1. orthorhombic ScAl3N4 (Amm2): MPB, on r2SCAN with the gap of HSE06 least pitch of two waveguides at 532 nm 768 nm
2. monoclinic Sr2AgTaO6 (P21/m): r²SCAN density 6.74 g/cm³, energy above competing phases 61 meV/atom, cohesive energy 5.60 eV/atom
3. Ni5Sn (C2/m): r²SCAN shear modulus 71 GPa, Young's modulus 188 GPa
4. MgGeAs2 (I-42d), temperature: 900, carriers: electrons, doping: 19: r2SCAN's bands with HSE06's correction to the gap (with spin-orbit coupling) calculated band gap with spin-orbit coupling 1.52 eV